formula & symmetry & case & theory & remark & result \\
\hline
Bi1 Cu1 Sr1 & P-6m2, no. 187 & (11-20) face, 4.5 Å thin film & PET-OMAD-S (machine-learned potential) & - & surface energy 0.7 J/m2 \\
As1 Ca1 Ni2 Si1 & I4mm, no. 107 & - & DFT-PBEsol & - & bulk modulus 111 GPa \\
Ta8 W1 & I4/mmm, no. 139 & (100) face, 19.6 Å thin film & r2SCAN+SOC & - & density of states within about 0.2 eV of the Fermi level 0.951 states/eV per atom \\
YAuSi & P-62m & (10-10) surface, 12.0 Å film & HSE12 & doubtful: it includes the strain energy of another functional's geometry & surface energy 1.6 J/m2 \\
Pu2SOF2 & P-4m2 & - & DFT-r2SCAN & - & net moment 1.7 μB/atom \\
V2 W7 & P-3m1, no. 164 & - & mBEEF & - & density of states within about 0.4 eV of the Fermi level 0.435 states/eV per atom \\
Mg2In9Sn & P4/mmm & - & optPBE-vdW & - & density of states within about 0.4 eV of the Fermi level 0.433 states/eV per atom \\
Ir2 Mg1 Rh1 Y3 Zn2 & Amm2, no. 38 & (010) face, 12.3 Å thin film & DFT-HSE06 & - & work function 2.9 eV \\